Calculated properties

Formula; Space group; System; Theory; Remark; Migration barrier (within the (010) plane) [eV]; Upper bound on the migration barrier (in all three dimensions) [eV]; Solution energy at the highest saddle (against bulk Rh) [eV]
titanium disilicide; Cmcm; rhodium diffusing interstitially, axes a < c < b; PBEsol on r²SCAN geometries; not checked against measurements; 3.10; 4.42; 3.70